Computed values

Task: estimate the transition-state theory on r2SCAN+rVV10 result for MoCl5 adsorbed on a full inhibitor layer of pinacolborane (bound by HBpin + H* → BC6H12O2* + H2; 2.8 per nm²) on amorphous SiO2 with 4.1 OH per nm² (1.45 nm² cell, gas at 10 Pa) (remark: not checked against measurements; one patch of a glass that a learned potential made; the reference layer relaxed to a lower form; the slab has a lower form; with estimated vibrations).
Answer: log10(θ) at adsorption-desorption equilibrium for the intact molecule, 400 °C, reactions ignored -8.9